First-principles data

ordered AlAs0.25Sb0.75(11-20) [No. 160], 4.3 Å film
functional: PET-OMAD-S (machine-learned potential)
surface energy: 0.5 J/m2

Mg2Sn2As3 [R3m], (11-20) surface, 8.1 Å film
functional: DFT-LDA
remark: doubtful: it includes the strain energy of another functional's geometry
surface energy: 0.6 J/m2

Ge2BiSbTe5(010) [No. 8], 6.1 Å film
functional: DFT (PBE)
remark: doubtful: it includes the strain energy of another functional's geometry
surface energy: 0.1 J/m2

W6Mo [C2/m], (110) surface, 13.0 Å film
functional: EAM (force field)
surface energy: 2.8 J/m2

SiGeO4 [Cmmm], (010) surface, 12.4 Å film
functional: rigid-ion Morse (force field)
surface energy: 1.9 J/m2

CaMgGe2Si2(11-20) [No. 160], 5.8 Å film
functional: DFT (r2SCAN)
remark: doubtful: it includes the strain energy of another functional's geometry
surface energy: 0.9 J/m2

W3GeSi5 [Fmm2], (010) surface, 20.7 Å film
functional: DFT (PBE)
surface energy: 2.3 J/m2

TaCo2Al [P4/mmm], (110) surface, 5.9 Å film
functional: DFT (PBEsol)
surface energy: 2.5 J/m2

elemental gallium-I(010), 11.5 Å film
functional: r²SCAN+D3(BJ)
remark: doubtful: it includes the strain energy of another functional's geometry
surface energy: 1.3 J/m2
experimental value: Ga (Cmce): mean surface energy 0.767 J/m² (283 to 293 K)

W4GaS8(001) [No. 216], 14.7 Å film
functional: PET-MAD-S 1.6 (machine-learned potential)
surface energy: 0.5 J/m2

MoSiC2(11-20) [No. 186], 6.2 Å film
functional: optB88-vdW
remark: doubtful: it includes the strain energy of another functional's geometry
surface energy: 2.2 J/m2

Sc2GaN3(10-10) [No. 164], 10.8 Å film
functional: LAK
remark: doubtful: it includes the strain energy of another functional's geometry
surface energy: 3.0 J/m2

quaternary Heusler RuFeCoSi(110), 8.0 Å film
functional: DFT (PBE)
remark: doubtful: it includes the strain energy of another functional's geometry
surface energy: 2.1 J/m2

theta-aluminum(III) oxide(001), 5.5 Å film
functional: rigid-ion Morse (force field)
surface energy: 1.9 J/m2
experimental value: Al2O3 (phase not stated): mean surface energy 0.905 J/m² (face)

FeCoB(110) [No. 69], 5.3 Å film
functional: DFT (PBEsol)
surface energy: 3.1 J/m2

YScPb(100) [No. 139], 6.7 Å film
functional: DFT (r2SCAN)
surface energy: 1.3 J/m2

monoclinic cobalt monogermanide(110), 3.6 Å film
functional: DFT (PBE)
surface energy: 1.4 J/m2

rocksalt hafnium(III) nitride(001), 13.6 Å film
functional: r²SCAN+SOC
remark: doubtful: it includes the strain energy of another functional's geometry
surface energy: 1.6 J/m2

Heusler TiRu2Al(110) [No. 225], 8.5 Å film
functional: MACE-MPA-0 (machine-learned potential)
surface energy: 2.5 J/m2

ordered PbS0.5Te0.5(11-20) [No. 156], 6.5 Å film
functional: DFT (PBEsol)
surface energy: 0.5 J/m2

Ti2HfCN2 [Imm2], (010) surface, 8.7 Å film
functional: DFT (PBE)
remark: doubtful: it includes the strain energy of another functional's geometry
surface energy: 1.4 J/m2

BeHg2Zn(001) [No. 4], 6.3 Å film
functional: PBE+D3(BJ)
remark: doubtful: it includes the strain energy of another functional's geometry
surface energy: 0.8 J/m2

LaZnSbO [P4/nmm], (100) surface, 8.4 Å film
functional: DFT (r2SCAN)
surface energy: 0.7 J/m2

caesium hexafluoroarsenate(11-20) [No. 148], 11.1 Å film
functional: DFT (PBEsol)
surface energy: 0.1 J/m2